When a Cl atom (bonded to 2 Hf of the surface) of reacted Si2Cl6 (split into Cl5FSi2 (with F from the slab, on Hf) and Cl (on Hf)) on a-HfO₂ (6.7 F/nm²) (coverage 0.84 per nm²) is calculated with r2SCAN on r2SCAN+rVV10 geometries (remark: one small patch, and a learned potential made the glass; the surface is metastable, as it has a lower form; other products may be lower), the ground-state Bader charge of Cl is -0.69 e, the q_Bader(Cl) with the core hole (hole charge included) is 0.02 e and the increase in the adsorbate's Bader electron population with the core hole (an overestimate of the charge transfer) is 0.24.